Computed values

Ca2TiMnO6 (P4/mmm) was studied in PBE (remark: not the ground state), where its net moment equals 0.30 μB per atom.

CsMnI3 (P63/mmc) (+3% biaxial strain in the (0001) plane) was studied in revTPSS, where its net moment equals 0.00 μB per atom.

CaCo3Pt4O12 (Im-3, cubic) was studied in r2SCAN, where its net moment equals 0.45 μB per atom.

VMn3O8 (R-3m) (+1.5% uniaxial strain along [11-20]) was studied in PBE+D3(BJ), where its net moment equals 0.83 μB per atom.

Within PBE, VSi (F-43m) (remark: doubtful) is found to have a net moment of 0.29 μB per atom.

Within LDA, CoPt2Ni (P3m1, trigonal) is found to have a net moment of 0.79 μB per atom.

Within PBE, Ca2Mn3Ni9As7 (P-6, hexagonal) is found to have a net moment of 0.45 μB per atom.

Within WC, Ba2CrSi2O8 (P4bm, tetragonal) is found to have a net moment of 0.15 μB per atom.

Within PBEsol, Sr2GaMnO5F (Pmmm) (+1.5% shear strain between [100] and [001]) (remark: not the ground state) is found to have a net moment of 0.30 μB per atom.

MnRhHg2 (Fm-3m, cubic) (at 3 GPa) was studied in LDA (VWN), where its net moment equals 0.91 μB per atom.

hexagonal BaVSe3 (biaxial ε∥ = -1.5%, (0001) plane) was studied in PBE, where its net moment equals 0.20 μB per atom.

Within PBE, Co3Pt3PdZn (P4mm, tetragonal) is found to have a net moment of 0.84 μB per atom.